formula  symmetry  system  theory  remark  formation energy per atom [eV per atom]  experiment
monoclinic ordered Hf<sub>0.25</sub>Zr<sub>0.75</sub>O<sub>2</sub>  No. 12  -  revTPSS  doubtful: it includes the strain energy of another functional's geometry  -3.4  -
tetragonal Fe<sub>6</sub>Cu<sub>3</sub>PdNi<sub>2</sub>  No. 123  -  PET-OMat-S (machine-learned potential)  -  0.1  -
orthorhombic Pt<sub>3</sub>CuAl<sub>4</sub>  No. 47  -  MS-PBEl  doubtful: it includes the strain energy of another functional's geometry  -0.9  -
InGa3Sb3As  R3m  -  PBEsol  -  -0.1  -
rhombohedral VGaS<sub>2</sub>  No. 166  -  PBEsol  -  -0.7  -
monoclinic Ca<sub>3</sub>La<sub>6</sub>BC<sub>2</sub>Sn<sub>3</sub>  No. 12  -  PBEsol  -  -0.4  -
cubic Gd<sub>3</sub>SnO  No. 221  -  PBEsol  -  -1.6  -
AgTlS2  Amm2  -  PET-OMat-S (machine-learned potential)  -  -0.1  -
ScIrCo2  P4/mmm  -  MACE-MPA-0 (machine-learned potential)  -  -0.3  -
tetragonal Sr<sub>2</sub>PdCd  No. 123  -  PBEsol  -  -0.4  -
orthorhombic La<sub>2</sub>RhPdB<sub>2</sub>N<sub>2</sub>  No. 21  -  PET-OMat-S (machine-learned potential)  -  -1.1  -
orthorhombic Cd<sub>3</sub>Be<sub>2</sub>Se<sub>4</sub>Te  No. 44  -  PBEsol  -  -0.5  -
fluorite ZrO<sub>2</sub>  -  -  SevenNet-0 (machine-learned potential)  -  -3.3  ZrO2 (baddeleyite, P21/c): formation enthalpy -1097.5 kJ/mol (298.15 K)
cubic Ba<sub>2</sub>CoNbO<sub>6</sub>  No. 225  -  HSE06  -  -2.6  -
orthorhombic AgAlZr<sub>2</sub>O<sub>6</sub>  No. 25  -  r2SCAN  -  -2.8  -
VPtGe  P21/m  -  r2SCAN  -  -0.4  -
trigonal ordered Mg<sub>0.8</sub>Cd<sub>0.2</sub>Te  No. 156  -  PET-MAD-S 1.6 (machine-learned potential)  -  -1.0  -
hexagonal ordered NaZnGe<sub>0.5</sub>Sn<sub>0.5</sub>  No. 187  -  r2SCAN  -  -0.1  -
monoclinic L-histidine (C<sub>6</sub>H<sub>9</sub>N<sub>3</sub>O<sub>2</sub>)  -  -  HSE06+D3(BJ)  doubtful: it includes the strain energy of another functional's geometry  -0.4  -
trigonal HfWSi<sub>2</sub>C<sub>4</sub>  No. 156  P3m1-ordered, unlike-pair fraction 30%  HSE06  doubtful: it includes the strain energy of another functional's geometry  0.1  -
hexagonal SeS<sub>2</sub>  No. 194  -  rev-vdW-DF2  -  0.4  -
orthorhombic Ag<sub>2</sub>Tl  No. 63  -  PBEsol  -  0.1  -
monoclinic In<sub>6</sub>AlAsP<sub>2</sub>Sb<sub>4</sub>  No. 8  -  PBEsol  -  -0.1  -
CoLi5O2Se  #123  -  HSE06  doubtful: it includes the strain energy of another functional's geometry  -1.6  -
HfIr5Al4  P4/mmm  -  TPSS  -  -1.0  -
tetragonal LaIr<sub>2</sub>Sn<sub>2</sub>  No. 139  -  SOGGA  -  -0.5  -
tetragonal Na<sub>4</sub>WO<sub>5</sub>  No. 79  -  PBEsol  -  -2.0  -
tetragonal W<sub>5</sub>TaNi<sub>2</sub>  No. 115  -  HSE06  -  0.2  -
monoclinic Ag<sub>2</sub>CuSiSTe<sub>3</sub>  No. 8  -  PET-MAD-S 1.6 (machine-learned potential)  -  -0.2  -
tetragonal La<sub>2</sub>MnPd<sub>3</sub>P<sub>4</sub>  No. 115  -  HSE06  not the ground state; doubtful  -1.1  -
Cs2LiRhF6  Fm-3m  -  LDA  -  -2.6  -
monoclinic ZnAlGaSe<sub>2</sub>Te<sub>2</sub>  No. 5  -  PBEsol  -  -0.5  -